Computed values

The (11-20) surface of GaAl2P3 (P3m1) (3.9 Å film) was studied in HSE06, where its calculated smallest valence-to-conduction band gap at the same k-point equals 3.040 eV.

Neutral interstitial Ga (Ga(i)) in orthorhombic Ga3AsN2 (Cmc21) (36-site supercell) was studied in WC, where its calculated largest energy gap near the Fermi level equals 0.736 eV and its calculated occupied-unoccupied gap equals 0.000 eV.

Ti incorporated on the Hf sublattice (TiHf) in orthorhombic HfZr3CN3 (Amm2) (substituted fraction x = 1/4) was studied in r²SCAN, where its density of states N(E) averaged over approximately EF ± 0.4 eV equals 0.275 states/eV per atom.

The (100) surface of Zn3S2Se (Imm2) (9.6 Å film) was studied in PBEsol+D3(BJ), where its electron affinity χ equals 3.56 eV.

trigonal Mg3CdHg5Zn3S12 (P31m) was studied in PET-MAD-S 1.6 (machine-learned potential), where its Hill-averaged shear modulus GH equals 18.21 GPa, its E_VRH equals 49.59 GPa, its highest Gamma-point phonon wavenumber of the calculated cell equals 368.8 cm-1 and its ΔH_mix relative to MgCd2ZnS4 (P3m1) and MgHg2ZnS4 (P3m1) equals -0.061 meV per atom.

Zr2TaNb5N5 (Pmm2) was studied in r2SCAN+SOC, where its density of states N(E) averaged over approximately EF ± 0.4 eV equals 0.549 states/eV per atom.

monoclinic TiW2SnS8 (C2/m) was studied in r2SCAN+rVV10 (remark: doubtful: it includes the strain energy of another functional's geometry), where its formation energy from the elements equals -0.82 eV/atom.

Within r²SCAN, monoclinic Hf7TiC5 (Cm) is found to have a V/N of 14.8 Å³ per atom.

B incorporated on the Si sublattice (BSi) (next to 3 Si and 1 Sn) in trigonal Si3Ge2Sn (P3m1) (substituted fraction x = 1/12) was studied in GGA-PBE, where its density of states N(E) averaged over approximately EF ± 0.4 eV equals 0.094 states/eV per atom.

Neutral interstitial P (P(i)) in tetragonal ordered In0.5Al0.5P (P-4m2) (32-atom simulation cell, with respect to the elemental phases) was studied in SevenNet-0+D3(BJ) (machine-learned potential), where its E_form equals 2.10 eV.

Within vdW-DF-cx, a neutral Se interstitial in PdSe2 (Pa-3) (24-atom cell, Pd-rich) (remark: doubtful: it includes the strain energy of another functional's geometry) is found to have an E_form of 3.34 eV.

Within HSE06, the (110) surface of CaH2 (Fm-3m) (22.8 Å film) is found to have a calculated band gap of 1.29 eV.

Within r2SCAN+SOC, the (110) face of cubic Li2AuGa (F-43m) (6.5 Å thick) is found to have a density of states N(E) averaged over approximately EF ± 0.2 eV of 0.387 states/eV per atom.

Sn2SiGeO8 (Pmmm) was studied in r²SCAN, where its hole eff. mass (directional harmonic avg.) equals 1.771 m0.

The neutral O interstitial (O(i)) in tetragonal ordered In0.5Ga0.25Al0.25N (I-4) (32-site supercell) was studied in HSE06@PBE, where its calculated largest energy gap near the Fermi level equals 1.875 eV and its calculated occupied-unoccupied gap equals 1.875 eV.

monoclinic HfNbIr2O8 (C2/m) was studied in vdW-DF2, where its density of states N(E) averaged over approximately EF ± 0.4 eV equals 0.302 states/eV per atom.

Within MACE-MPA-0 (machine-learned potential), Si incorporated on the As sublattice (SiAs) in proustite silver orthothioarsenite (substituted fraction x = 1/4) is found to have a substitutional energy of -0.17 eV.

The (11-20) surface of RhCo (P-6m2) (5.3 Å film) was studied in revPBE, where its density of states N(E) averaged over approximately EF ± 0.2 eV equals 1.276 states/eV per atom, its spin polarisation in the vicinity of the Fermi level equals -61.36 % and its largest single-site spin moment (m_max) equals 2.115 μB.

monoclinic ordered Cd0.5Zn0.5Se (Cm) was studied in GGA-PBEsol, where its minimum interatomic distance equals 2.428 Å.

Within r2SCAN+D3(BJ), a neutral H interstitial in InGaSe2 (P-3m1) (32-atom cell, from the pure elements) is found to have an E_form of 1.47 eV.

Within GGA-PBEsol, a neutral vacancy on the Mg sublattice (VMg) in orthorhombic RbMgHBr2 (Pmmm) (30-site supercell) is found to have a mean radial displacement of the defect's first coordination shell (positive outward) of -0.052 Å and a maximum host-atom displacement of 2.578 Å.

Within GGA-PBE, the (11-20) face of rhombohedral LiNbS3 (R3c) (9.5 Å thick) is found to have a ⟨dNN⟩ of 2.312 Å, a slab thickness between the outermost nuclei of 10.02 Å and a minimum interatomic distance of 2.164 Å.

Within GGA-PBEsol, a neutral Hf vacancy in HfZrC2 (R-3m) (28-atom cell, from the pure elements) is found to have an E_form of 9.71 eV.

Bi substituting for Hf (4-fold site) in Hf2SnSiO8 (I-4m2) (1 in 4) was studied in GGA-PBEsol (remark: doubtful), where its net spin magnetisation per cell equals 0.108 μB and its largest single-site spin moment (m_max) equals 0.025 μB.